Computed values

Compound & Case & Theory & Remark & Result \\
\hline
bridged organosilica glass (SiCOH) with 25% CH$_2$ and 75% O bridges (simulated as Si$_{32}$C$_{16}$O$_{48}$H$_{32}$) & reaction Si-C + H2S → Si-SH + H-C of one molecule with one Si-C bond, for the bond with the lowest-lying transition state identified & r²SCAN+rVV10 & barely checked against measurements; the glass is a bond-switching model; probably about 0.2 eV too low, to judge by coupled cluster on molecules & activation barrier ΔE‡ referenced to the molecule's most stable precursor state at the bond 2.36 eV \\
Si(100)-2×1 with the dangling bond of every dimer atom saturated by one Cl & etch step (*Si)2(*SiCl)SiCl → the surface without it + SiCl2(g) (SiCl2 leaving, with its neighbour's Cl; doped with As; As in place of a subsurface Si, two bonds from the site), simulation box with 1.18 nm² in-plane area & r²SCAN+rVV10 & this method missed its lab check on barriers; a state is metallic, and so sensitive to the k-mesh; for the first to leave a perfect terrace; for very heavy doping, and the dopant's effect is uncertain by about 0.1 eV; the products lie above the transition state; the saddle covers only part of the step & reaction barrier height 1.69 eV; overall activation barrier including desorption (largest uphill energy difference from any state to a later one) 4.97 eV \\
hydroxylated m-HfO$_2$(-111) surface with 2.3 nm⁻² terminal and 2.3 nm⁻² bridging OH & reaction O-H* + SnI4 → O-SnI3* + HI (first ligand exchange), simulation box cross-sectional area: 1.31 nm2 & rev-vdW-DF2//r²SCAN+rVV10 & r2SCAN+rVV10 missed its lab check on barriers & activation barrier from an intermediate 0.88 eV; barrier height measured from the separated reactants -0.62 eV; reverse activation barrier from an intermediate 0.81 eV; largest energy rise from any state to any later state along the reaction coordinate, including product desorption 1.41 eV \\
Hf$_2$Si$_2$O$_5$N$_2$ glass & reaction Hf-O + NH3 → Hf-NH2 + H-O of one molecule with one Hf-O bond, single site chosen for a low-energy product: bond length 1.96 Å, Hf under attack with 6 O neighbors, departing O with 2 Hf neighbors and a bond angle of 147° & r²SCAN on r²SCAN+rVV10 geometries & barely checked against measurements; a learned potential made the glass; other bonds change too; probably about 0.2 eV too low, to judge by coupled cluster on molecules; the search is unsure in glasses with a metal; includes the molecule's move from another atom, where it may react more easily; the attacked bond doesn't fully break & activation barrier ΔE‡ referenced to the molecule's most stable precursor state at the bond 1.33 eV \\